With TASK on r²SCAN geometries, we obtain for antimony-doped R3m InGaZnO4 with a dopant concentration of 1.4×10²¹ cm⁻³ (11.1% of the gallium sites) (Ga/Zn layer-ordered crystal, periodic neutral dopants on Cs sites, pristine r2SCAN cell, no SOC) (remark: not checked against measurements; another form is close in energy, and other methods may prefer it) an average energy of the Sb p states in the conduction band above the VB edge of 5.28 eV, a bottom of the Sb p level in the conduction band (above the valence band edge) of 5.03 eV, a Sb p level top in the CB, measured from the VBM of 5.64 eV, a Sb p level filling (conduction band) of 0.0 % and a share on Sb of the Sb p level in the conduction band of 36 %.